Calculations on a neutral Ca-site vacancy in tetragonal AuPd$_3$Ca$_2$Si$_4$ (P$\bar{4}$m2) (40-site supercell) with WC yield a density of states within about 0.4 eV of the Fermi energy of 0.482 states/eV per atom.
With PBEsol, we obtain for monoclinic PtSn$_2$VS$_7$Te (Cm) a density of states within about 0.4 eV of the Fermi energy of 0.432 states/eV per atom, a spin polarisation of the electronic states near the Fermi level of 41.20 %, a highest spin magnetic moment among all atomic sites of 1.169 Bohr magnetons and a ΔH$_{mix}$ relative to Sn$_3$PtS$_7$Te (R3m) and V$_3$PtS$_7$Te (R3m) of 52.72 meV/atom.
With HSE06, we obtain for a neutral N-site vacancy in trigonal Ga$_2$Sc$_4$CN (P$\bar{3}$m1) (32-site supercell) a density of states within about 0.4 eV of the Fermi energy of 0.306 states/eV per atom.
With r²SCAN+SOC, we obtain for Zn-site Hg in tetragonal Zn$_2$RuY (I4/mmm) (1-in-16 replacement) a density of states within about 0.4 eV of the Fermi energy of 0.358 states/eV per atom.
With optB86b-vdW, we obtain for Si-site Sn in tetragonal Ni$_2$ZrSi$_2$ (I4/mmm) (1-in-10 replacement) a density of states within about 0.4 eV of the Fermi energy of 0.597 states/eV per atom.
With r²SCAN+rVV10, we obtain for hexagonal Mo$_3$TaSe$_6$Te$_2$ (P$\bar{6}$m2) (remark: doubtful: the cell's symmetry or starting geometry may have kept it from a lower structure) a density of states within about 0.4 eV of the Fermi energy of 0.261 states/eV per atom.
Calculations on a neutral Au-on-Pd antisite (4-fold site) in tetragonal AuPd$_3$La$_2$As$_4$ (P$\bar{4}$m2) (30-site supercell) with MS0 yield a density of states within about 0.4 eV of the Fermi energy of 0.344 states/eV per atom.
Calculations on Zr-site W in hexagonal Bi$_2$FeZr$_3$Sc$_3$ (P$\bar{6}$2m) (doped with 16.7% tungsten) with r²SCAN (remark: doubtful: the cells may differ in a second way, such as a distortion that only some of them made, so their differences needn't come from the stated change) yield a density of states within about 0.4 eV of the Fermi energy of 0.867 states/eV per atom.
Calculations on orthorhombic Nb$_5$Ge (Cmmm) with LDA yield a density of states within about 0.4 eV of the Fermi energy of 0.874 states/eV per atom.
With HSE06, we obtain for As substituting for Te in AgInSeTe (R3m) (1 in 7) a density of states within about 0.4 eV of the Fermi energy of 0.198 states/eV per atom.
With PBEsol, we obtain for Ag-site Au (site 3 of 4) in trigonal Cu$_5$Ag$_4$ (P3m1) (doped with 6.25% gold) a density of states within about 0.4 eV of the Fermi energy of 0.280 states/eV per atom.
With optB88-vdW, we obtain for monoclinic ordered Zr$_{0.5}$Ti$_{0.5}$Se$_{1.5}$Te$_{0.5}$ (Pm) a density of states within about 0.4 eV of the Fermi energy of 0.342 states/eV per atom.
Calculations on neutral interstitial Cu in tetragonal CuCa$_2$N$_2$ (I4/mmm) (25-site supercell) with HSE06 yield a density of states within about 0.4 eV of the Fermi energy of 0.384 states/eV per atom.
Calculations on monoclinic Sc$_4$CNSe$_2$ (P2/m) with r²SCAN+SOC yield a density of states within about 0.4 eV of the Fermi energy of 0.280 states/eV per atom.
Calculations on monoclinic In$_3$Ag$_8$Sr$_3$ (C2/m) with PBEsol yield a density of states within about 0.4 eV of the Fermi energy of 0.447 states/eV per atom.
Calculations on La8Ag6CuAu (I4/mmm) with PBEsol yield a density of states within about 0.4 eV of the Fermi energy of 1.041 states/eV per atom and a ΔH$_{mix}$ relative to La$_4$Ag$_3$Cu (P4/mmm) and La$_4$Ag$_3$Au (P4/mmm) of 1.139 meV/atom.
With optPBE-vdW, we obtain for In-site Be in cubic InPd$_3$ (Pm$\bar{3}$m) (1-in-8 replacement) a density of states within about 0.4 eV of the Fermi energy of 0.805 states/eV per atom.
Calculations on monoclinic Al$_8$NbPt$_6$ (Cm) (middle impurity pair) with r²SCAN yield a density of states within about 0.4 eV of the Fermi energy of 0.269 states/eV per atom and an E(pair) − E(isolated defects) of -0.845 eV.
Calculations on CsCl-type CoSi (Pm-3m) with optB88-vdW yield a density of states within about 0.4 eV of the Fermi energy of 0.700 states/eV per atom, a spin polarisation of the electronic states near the Fermi level of -35.96 % and a highest spin magnetic moment among all atomic sites of 0.493 Bohr magnetons.
Calculations on In-site Sn in trigonal In$_3$Fe$_2$Hf$_3$ (P31m) (1-in-9 replacement) with HSE06 yield a density of states within about 0.4 eV of the Fermi energy of 0.528 states/eV per atom.
Calculations on a neutral Sc-on-Ni antisite (site 2 of 4) in monoclinic SnNi$_8$Sc$_3$ (Cm) (36-site supercell) with r²SCAN+rVV10 yield a density of states within about 0.4 eV of the Fermi energy of 0.767 states/eV per atom.
With r²SCAN, we obtain for Mg-site Li in tetragonal RhRuZrMg (P4mm) (1-in-8 replacement) a density of states within about 0.4 eV of the Fermi energy of 0.468 states/eV per atom.
Calculations on Ga-site Cd (site 3 of 4) in monoclinic Ga$_8$Ni$_4$Ca (C2/m) (1-in-16 replacement) with HSE06 yield a density of states within about 0.4 eV of the Fermi energy of 0.283 states/eV per atom.
Calculations on As substituting for Ge in HfGe (Fm-3m) (1 in 16) with r²SCAN yield a density of states within about 0.4 eV of the Fermi energy of 0.235 states/eV per atom.